- Si3N4-covered Si(001), Si atom (bonded to 1 N at 1.77 Å and 3 Si at 2.36 to 2.56 Å; 2.6 Å from the defect's centre; 1.4 Å into the Si from the interface) at a Si vacancy (charge 0; 3.8 Å into the Si from the interface) in a stack: HSE (remark: one small model of the interface; atoms move off their sites) intrinsic-atomic-orbital (IAO) charge of Si (ground state) 0.34 e
- individual gold adatom on the surface of monolayer 1T-HfS2: r2SCAN+rVV10 (remark: may depend on the cell and k-mesh) distance to the nearest S atom (at the easiest hop's saddle) 2.44 Å, height above the clean surface's outermost atom (at the easiest hop's saddle) 1.23 Å, Bader charge (at the easiest hop's saddle) 0.21 e, magnitude of its Hirshfeld spin moment (at the easiest hop's saddle) 0.01 μB
- La-Mo co-doped m-ZrO2 (P21/c), 12.5 cat% La and 6.25 cat% Mo, relaxed lattice parameters and positions (zero stress), one Zr26La4Mo2O64 SQS, no configurational averaging: r2SCAN+rVV10 (remark: the monoclinic phase is strongly distorted) effective coordination number of La 6.9, mean bond length of La 2.402 Å, effective coordination number of Zr 6.1, mean bond length of Zr 2.126 Å, effective coordination number of Mo 5.3, mean bond length of Mo 1.890 Å
- (111) surface of SrF2, reaction SrBr2* → Sr vacancy + SrBr2(g) at a top Sr atom (originally bonded to 7 F), cell area 1.29 nm²: r2SCAN+rVV10 (remark: not checked against measurements; a state may be metastable) desorption energy of the etch product 6.45 eV
- Ti-O bond breaking by OH⁻(aq) in TiO2 modeled as a Ti(OH)F2-OTi(OH)3 cluster, 1 M etchant, +3 explicit H2O, hydrolytic cleavage: ωB97M-V/SMD//B3LYP-D4 (remark: this method missed its lab check; the metal has fewer neighbors than in many solids, so may react far more easily than its film; the metal may hold too few waters; ωB97M-V's barriers on metals are below measured ones; forms with a further bridge, which can be much lower, were left out) gas-phase electronic part of the Gibbs energy barrier at 25 °C 87.9 kJ/mol, continuum solvation part of the Gibbs energy barrier at 25 °C -54.4 kJ/mol, zero-point part of the Gibbs energy barrier at 25 °C 0.1 kJ/mol, thermal enthalpy part of the Gibbs energy barrier at 25 °C -2.6 kJ/mol, entropic (-TΔS) part of the Gibbs energy barrier at 25 °C 6.3 kJ/mol
- lone Nb atom on free-standing graphene with a N–O alternately co-doped double vacancy (4 rim atoms substituted): HSE06+rVV10 on r2SCAN+rVV10 geometries (remark: not checked against measurements; leaving the opening costs more) barrier to pass through the sheet from its deepest site 2.82 eV
- clean monoclinic HfO2(001), ordered monolayer of the carboxylic acid C7HF5O2 (R-COOH → RCOO* + H*, R = pentafluorophenyl, H* on a surface anion): optB88-vdW on rev-vdW-DF2 geometries (remark: not checked against measurements; the surface may rebuild to a lower form; a small difference, which magnifies errors; at one density or more, includes a rearrangement of the surface; at one density or more, the reference surface relaxed to a lower form) reaction energy per added molecule (on going from 1.90 to 2.53 per nm², negative if favourable) -3.3 eV
- amorphous In-Ga oxide (In:Ga = 2:1), O atom (neighbours Ga at 1.97 Å (which has 5 O), Ga at 1.99 Å (4 O), In at 2.20 Å (5 O), In at 2.48 Å (5 O), In at 2.55 Å (6 O); 2.31 Å from the defect) at an O vacancy with one H 2.7 Å away (charge 0; as H on metal; the missing O was bonded to 2 In and 2 Ga; the metals nearest to the vacant site are In at 1.9 Å, Ga at 2.1 Å, In at 2.2 Å, Ga at 2.5 Å and Ga at 3.6 Å): r²SCAN (remark: not checked against measurements; a learned potential made the glass; this form is never the stable one in HSE06) isotropic ¹⁷O hyperfine coupling -52.8 MHz, principal ¹⁷O hyperfine value (smallest in size) -36.1 MHz, principal ¹⁷O hyperfine value (middle in size) -36.7 MHz, principal ¹⁷O hyperfine value (largest in size) -85.7 MHz
- TiSi2(111) surface reaction TiF4* → TiF3* + F* (C54 structure, Si-terminated slab, 5.9 at./nm² of preadsorbed I), A = 1.36 nm²: rev-vdW-DF2 (remark: the layer has a lower arrangement that the search missed; the surface itself rearranges; a lower path, on which other bonds change too, may exist; DFT didn't follow the whole path) Ti-F distance in the transition state (breaking bond) 2.48 Å, magnitude of the transition state's imaginary frequency (rigid slab) 82 cm-1, net Bader charge on the adsorbate in the transition state -0.94 e, zero-point correction to the forward barrier -0.02 eV
- tungsten incorporated on aluminum sites at the Σ9 symmetric tilt GB (plane (221), rotation axis [1-10]) in CsCl-type NiAl, segregant areal density 1.35 nm^-2: RPBE (remark: not checked against measurements; a lower structure may exist) segregation energy from the same sort of site in bulk NiAl (negative if bound) (most stable site) -0.64 eV
- wurtzite GaN (P63mc), Ge on Ga's site next to interstitial N, charge +1, spin 1/2, about C1 symmetry, nucleus: Ge with 4 N at 1.80 to 1.88 Å, part of the defect, 2.66 Å from the atom with the most spin: r2SCAN on HSE06 geometries net spin on the atom (in its Voronoi cell) 0.021 electrons
- Si(100) 2×1 with both atoms of every dimer bearing one Cl, etch step Cl(g) → Cl (on its neighbour Si), with none of the surface's bonds parted (the first reaction of Cl• near the Si-Si back bond of (*Si)2(*SiCl)SiCl; doped with As; As in place of a subsurface Si, two bonds from the site), cell area 1.18 nm²: rev-vdW-DF2//r2SCAN+rVV10 (remark: r2SCAN+rVV10 missed its lab check on barriers; a lower path may exist; another bond may react more easily; semilocal DFT tends to lower or remove radicals' barriers; the etchant has already bound at the start; the saddle may be that of another motion) activation barrier (from the start of the path) 0.01 eV
- B on W's site in amorphous W36Si14N50, mean over sites: r²SCAN (remark: not checked against measurements; a learned potential made the glass; some hops don't start from their lowest state; some hops differ from the host atom's; only 2 sites gave a value; sites were chosen for an easy hop of the host's atom) binding energy to a neighbouring W vacancy (positive if they attract) -0.17 eV, activation energy of the vacancy hop relative to W's own (barrier difference less binding) -0.43 eV
- OH-terminated α-cristobalite SiO2(101) with 4.9 OH nm⁻² as single silanols, reaction O-SiH(NMe2)2* + OH → O-SiH(NMe2)(OH)* + NMe2 (ligand's substitution by a radical; following O-H* + SiH(NMe2)3 → O-SiH(NMe2)2* + HNMe2; the grafted Si is bonded to one O of the surface), simulation cell of area 1.63 nm²: RPBE//r2SCAN+rVV10 (remark: not checked against measurements; a higher saddle may lie on the way; an electron probably moves, or a bond changes, on adsorption; the surface has already gained unpaired spins) activation barrier (from the adsorbed state) 0.24 eV
- 3C-silicon carbide (F-43m), native Si interstitial (Si_i), 3C polytype, charge +3, spin 1/2, about C3v symmetry, nucleus: C with 5 Si at 1.82 to 2.02 Å, 1.82 Å from the atom with the most spin: r2SCAN on HSE06 geometries (remark: the cell is far too small for this state; in a test radical the isotropic part was over 25% off the all-electron value) isotropic ¹³C hyperfine coupling a 63.7 MHz, axial ¹³C hyperfine coupling b (A∥ = a + 2b) 0.13 MHz
- SrTiO3(001) (tetragonal, SrO-terminated), starting from the bare surface, with 7.4 O per square nanometre exchanged for 2 F apiece, removal of one surface atom as TiF4(g), cell area 1.21 nm²: r2SCAN+rVV10 (remark: not checked against measurements; a rebuilt layer, which a real surface needn't reach; an upper bound) removal energy (at the easiest site found, with any ligands taken from the surface) 5.62 eV
- In at an Zr site in a-Ni50Zr50, unweighted average over sites: RPBE on r2SCAN geometries (remark: not checked against measurements; a learned potential made the glass; only 2 sites gave a value; sites were chosen for an easy hop of the host's atom) binding energy to a neighbouring Zr vacancy (positive if they attract) 0.04 eV, barrier to hop into a neighbouring Zr vacancy 0.23 eV
- the reaction CN* → C* + N* on Al/Cu-terminated θ-CuAl2(101): harmonic transition-state theory on optB88-vdW//rev-vdW-DF2 (remark: the same calculation in rev-vdW-DF2 missed its lab check on barriers; the surface itself rearranges; the saddle has no imaginary mode on a rigid slab) log10 of the backward rate constant in s⁻¹ (300 °C, per site at unit coverages) -5.4
- gallium arsenide (GaAs), As-site Si adjacent to a vacancy on the Ga sublattice (Si_As–V_Ga), charge -1, spin 1/2, about Cs symmetry, nucleus: Ga with 4 As at 2.45 to 2.48 Å, 6.04 Å from the atom with the most spin, mean of 2 alike: r2SCAN on HSE06 geometries (remark: this charge is never the stable one) net spin on the atom (in its Voronoi cell) 0.018 electrons
- MoSi2 (I4/mmm), cleavage through a sheet of interstitial C in the (001) plane, C11b structure, 2.44 C per nm² or 1 per 4 primitive cells of the plane, neutral cell, cut between atomic planes 1.33 Å apart, with Si outermost on both sides: r²SCAN traction (at a rigid opening of 0.25 Å) 24.3 GPa, traction (at a rigid opening of 0.45 Å) 30.0 GPa, traction (at a rigid opening of 0.53 Å) 30.4 GPa, traction (at a rigid opening of 0.65 Å) 29.6 GPa, traction (at a rigid opening of 0.9 Å) 24.6 GPa, traction (at a rigid opening of 1.4 Å) 12.0 GPa
- ZB ZnS(110) at a coverage of 1 H2S per top-layer Zn (2/3 as H2S*, 1/3 as SH* + H*), band of the S-H stretch of SH bonded to Zn (mixed with the free S-H stretch of hydrogen-bonded SH2 bonded to Zn; one mode per cell), simulation cell of 1.2 nm²: GGA-PBEsol (remark: not checked against measurements) infrared intensity (per cell, field normal to the surface) 0.0 km/mol
- 11.6 HCl nm⁻² on initially bare hexagonal La2O3(0001), removal of one surface atom as LaCl3(g), cell area 1.20 nm²: RPBE//r2SCAN+rVV10 (remark: not checked against measurements; a rebuilt layer, which a real surface needn't reach; an upper bound) removal energy (at the easiest site found, with any ligands taken from the surface) 1.73 eV
- the reaction MoH2Cp2* → MoHCp2* + H* on Si-terminated Mo5Si3(110): optB88-vdW//rev-vdW-DF2 (remark: this method puts whole depositions too far uphill) reaction energy (each species adsorbed separately) -0.70 eV
- the reaction RuH2(PF3)4* → RuH(PF3)4* + H* on Al-terminated RuAl(100) precovered with 4.3 C2H5 per nm², 1.61 nm² cell: harmonic transition-state theory on RPBE//rev-vdW-DF2 (remark: an adsorbed state may be short-lived; only a state on top of the layer, and a chemisorbed one may have been missed; the program warned about an electronic state; may be too fast, as any rise to the separated fragments isn't counted; the reactant is unbound in this method, so this means little) log10 of the forward rate constant in s⁻¹ (200 °C) -18.3, log10 of the forward rate constant in s⁻¹ (300 °C) -12.9, log10 of the forward rate constant in s⁻¹ (400 °C) -9.1